First-principles data

[rev-vdW-DF2] HfTaSe3Te (P3m1), antimony-for-tellurium substitution (Sb_Te), on 1 of 4 sublattice sites (remark: doubtful: it includes the strain energy of another functional's geometry): energy of substitution = 0.8 eV
[GGA-PBEsol] WC-type NbN, nickel-for-niobium substitution (Ni_Nb), on 1 of 18 sublattice sites: energy of substitution = 3.5 eV
[GGA-PBEsol] VW2CN2 (P-6m2), molybdenum-for-tungsten substitution (Mo_W), on 1 of 8 sublattice sites: energy of substitution = -0.1 eV
[PET-OMAD-S (machine-learned potential)] alpha-TiAu, scandium-for-gold substitution (Sc_Au), on 1 of 16 sublattice sites: energy of substitution = 0.9 eV
[GGA-PBEsol] Ir (I4/mmm), arsenic substitutional (As_Ir), on 1 of 36 sublattice sites: energy of substitution = 1.3 eV
[r2SCAN+rVV10] WMo3Se5Te3 (Pm), Bi substituting for Te (site 2 of 3), 1 in 6: energy of substitution = 1.5 eV
[SevenNet-0+D3(BJ) (machine-learned potential)] two-layer pseudowollastonite (CaSiO3) (C2/c), Mg substituting for Ca (site 2 of 2), 1 in 6: energy of substitution = 1.9 eV
[r²SCAN] ordered InAs0.375Sb0.625 (Cm), sulfur-for-arsenic substitution (S_As) (site 2 of 3), on 1 of 9 sublattice sites (remark: doubtful): energy of substitution = -0.2 eV
[SevenNet-0 (machine-learned potential)] K2SrThSe4 (P2/m), cerium-for-thorium substitution (Ce_Th), on 1 of 4 sublattice sites: energy of substitution = 0.5 eV
[r²SCAN] TaMnRh6 (P4/mmm), niobium-for-tantalum substitution (Nb_Ta), on 1 of 4 sublattice sites: energy of substitution = 0.2 eV
[vdW-DF-cx] cubic perovskite BaNbO3 (Pm-3m), zinc-for-niobium substitution (Zn_Nb), on 1 of 8 sublattice sites (remark: doubtful: it includes the strain energy of another functional's geometry): energy of substitution = 2.2 eV
[WC] Ga4AlN3P2 (C2), zinc-for-gallium substitution (Zn_Ga) (4-fold site), on 1 of 12 sublattice sites (remark: doubtful: it includes the strain energy of another functional's geometry): energy of substitution = 1.3 eV
[r²SCAN] Rh2NiZn3 (P-3m1), aluminum-for-zinc substitution (Al_Zn) (next to 1 Ni, 7 Rh and 6 Zn), on 1 of 18 sublattice sites: energy of substitution = -1.6 eV
[HSE] KH2CoPO5 (Pmn2_1), germanium-for-phosphorus substitution (Ge_P), on 1 of 4 sublattice sites (remark: doubtful: the run may have ended in a false, metastable or unconverged electronic or spin state): energy of substitution = 5.3 eV
[GGA-PBEsol] Mg4La2PtPd (Amm2), Y substituting for La (next to 10 Mg and 3 Pd), 1 in 6: energy of substitution = 0.0 eV
[PET-OMat-S (machine-learned potential)] CaSnO3 (R-3), barium-for-calcium substitution (Ba_Ca), on 1 of 6 sublattice sites: energy of substitution = 1.0 eV